Formula  System  Functional  Remark  Result
MoO2Br2* + H* → MoO2Br* + HBr* step on the (110) facet of tetragonal-phase MoSi2 with Mo/Si termination  -  rev-vdW-DF2  the saddle is mainly another motion than the bond's breaking  Mo-Br bond length in the transition state (breaking bond) 4.29 Å; d(Br–H) at the transition state for the incipient bond 1.49 Å; absolute value of the transition-state imaginary frequency, frozen slab 410 cm⁻¹; net adsorbate charge at the transition state from Bader analysis -0.94 e; zero-point energy contribution to the forward activation barrier -0.03 eV
the reaction MoO2Br2* → MoO2Br* + Br* on Si-terminated Mo3Si(110) precovered with 11.8 O per nm²  1.35 nm² cell  rev-vdW-DF2  the layer has a lower arrangement that the search missed; the saddle has no imaginary mode on a rigid slab; the surface itself rearranges; the layer rearranges into a higher form than its reference, and a lower one may exist  Mo-Br bond length in the transition state (breaking bond) 2.89 Å; net adsorbate charge at the transition state from Bader analysis -1.97 e; zero-point energy contribution to the forward activation barrier -0.01 eV